Computed values

hexagonal Al2Sn(0001) in P6222, no. 180, 13.0 Å film by PET-OMAD-S (machine-learned potential) -> surface energy 0.54 J/m²
orthorhombic ordered Ta0.5Nb0.5(010) in Cmmm, no. 65, 13.9 Å film by PBEsol -> surface energy 2.45 J/m²